Calculated properties

| Compound | Space group | Case | Functional | Result |
|---|---|---|---|---|
| Sc6Bi2SbS3 | #12 | +1.6% [010] uniaxial strain | r2SCAN+D3(BJ)-ATM+SOC | average DOS within approximately ±0.4 eV of the Fermi level 0.484 states/eV per atom; ΔE vs. the undeformed cell 1.855 meV atom⁻¹; uniaxial stress (tension positive) 1.688 GPa |
| In4NSb2As | #6 | - | HSE06 | average DOS within approximately ±0.4 eV of the Fermi level 0.076 states/eV per atom; max. Γ phonon freq. (computed cell) 489.6 1/cm; energy of mixing ΔE_mix (reference states: In4NSb3 and In4NAs3, both in space group Pmm2) 0.871 meV atom⁻¹ |
| Ni4Al3Ge | #229 | - | r2SCAN | average DOS within approximately ±0.4 eV of the Fermi level 0.357 states/eV per atom; max. Γ phonon freq. (computed cell) 357.5 1/cm; energy of mixing ΔE_mix (reference states: NiAl and NiGe, both in space group Pm-3m) -24.30 meV atom⁻¹ |
| InBiS2 | #12 | - | HSE06 | average DOS within approximately ±0.4 eV of the Fermi level 0.123 states/eV per atom |
| BaMn2P2O | P4/mmm | - | LDA | average DOS within approximately ±0.4 eV of the Fermi level 0.700 states/eV per atom; maximum site-projected spin moment 2.500 Bohr magnetons |
| LaY | #123 | - | PBEsol | average DOS within approximately ±0.4 eV of the Fermi level 1.451 states/eV per atom; Hill shear modulus 20.73 GPa; VRH Young's modulus 51.71 GPa; max. Γ phonon freq. (computed cell) 124.7 1/cm; Poisson's ratio νH in the Hill approximation 0.247; longitudinal wave speed cL in a polycrystal 3.274 km s⁻¹ |
| Y2ZnIn | #123 | - | r2SCAN | average DOS within approximately ±0.4 eV of the Fermi level 0.590 states/eV per atom |
| La3P2 | #12 | - | r2SCAN | average DOS within approximately ±0.4 eV of the Fermi level 0.754 states/eV per atom |